Calculated properties

With optB88-vdW, we obtain for LaYMgAl (Imm2) a DOS near E_F (about ±0.4 eV) of 0.735 states/eV per atom.

Calculations on CeIrGa3 (Fmm2) with HSE06 hybrid DFT (remark: doubtful: the run may have ended in a false, metastable or unconverged electronic or spin state) yield a DOS near E_F (about ±0.4 eV) of 0.645 states/eV per atom.